Compound	Space group	System	Functional	Remark	Result
diffusion of the pair of substitutional S and a vacancy on Si sites along the (101) twin boundary in MnP-type NiSi	-	-	RPBE	not checked against measurements	migration barrier (along [010]) 1.04 eV; migration barrier (along [-101]) 1.21 eV; migration barrier in the easiest direction minus the bulk's -0.32 eV; migration barrier in the easiest direction minus the bulk's, plus the segregation energy -0.45 eV
hexagonal TiB₂ (titanium diboride)	P6/mmm, hexagonal	interstitial Sn diffusion	RPBE on r²SCAN geometries	not checked against measurements; a lower path may be missing	migration barrier (within the (001) plane) 3.26 eV; upper bound on the migration barrier (in all three dimensions) 4.46 eV; migration barrier as a true interstitial, never resting on a host atom's site 4.50 eV